Within DFT-PBEsol, FeNi5 in P2/m is found to have an average DOS within approximately ±0.4 eV of the Fermi level of 1.043 states/eV per atom, a spin polarisation in the vicinity of the Fermi level of -56.30 % and a maximum local spin moment of 2.762 Bohr magnetons. As substituting for S in CsIrS2 in P63/mmc (1 in 16) was studied in r2SCAN+D3(BJ) (remark: doubtful: the moment doesn't fit the electron count, so bands are partly filled on this k-mesh), where its total magnetization of the cell equals 0.778 Bohr magnetons and its maximum local spin moment equals 0.133 Bohr magnetons. Within hybrid DFT (HSE06), a N atom occupying an O lattice site (NO) (next to 1 Al and 1 Mo) in Sr3Al2MoO9 (strontium aluminum molybdenum oxide) in #164 (with 11.1% nitrogen) is found to have a calculated electronic gap between occupied and empty levels of 0.000 eV. Within hybrid DFT (HSE06), the (001) surface of RbSb2Se4 in P-1 (9.3 Å film) is found to have a calculated lowest direct band-gap energy E_dir of 2.438 eV. The (11-20) surface of Co4NiCu in P3m1 (6.1 Å film) was studied in DFT-PBEsol, where its average DOS within approximately ±0.2 eV of the Fermi level equals 1.113 states/eV per atom, its spin polarisation in the vicinity of the Fermi level equals -76.38 % and its maximum local spin moment equals 1.925 Bohr magnetons. Hf6Al2N in Fm-3m was studied in DFT (r2SCAN), where its unit cell dimension a equals 8.740 Å, its ρ_calc equals 11.33 g/cm³, its average distance from each atom to its closest neighbor equals 2.421 Å and its minimum distance between any two atoms equals 2.230 Å. the (010) Ag2GeSTe2 surface in #36 (slab thickness = 10.9 Å) was studied in TM, where its VBM depth below vacuum equals 5.1 eV. Within DFT (r2SCAN), the (11-20) surface plane of La2RuAlO6 (lanthanum ruthenium aluminum oxide) in #148 (slab thickness = 11.1 Å) is found to have an average distance from each atom to its closest neighbor of 1.989 Å, a film thickness (nucleus to nucleus) of 10.51 Å and a minimum distance between any two atoms of 1.800 Å. An As atom occupying a Se lattice site (AsSe) in Ag2CdSiS2Se2 in #5 (1 out of 8) was studied in DFT (r2SCAN), where its unit cell dimension a equals 13.06 Å, its b equals 5.669 Å, its lattice parameter c equals 5.681 Å, its average distance from the dopant site to its nearest neighbor equals 2.329 Å and its change in average atomic volume equals -0.257 %. YRh7 in Fm-3m was studied in DFT (r2SCAN), where its unit cell dimension a equals 7.800 Å. The (101) surface plane of PtPd2Al intermetallic in #140 (slab thickness = 11.1 Å) was studied in mBEEF (remark: doubtful: it includes the strain energy of another functional's geometry), where its surface formation energy equals 1.5 J/m². Within DFT (LDA), a Mn atom occupying a Cr lattice site (MnCr) in WCr4Al intermetallic in #216 (1 out of 16) is found to have an average DOS within approximately ±0.4 eV of the Fermi level of 0.792 states/eV per atom.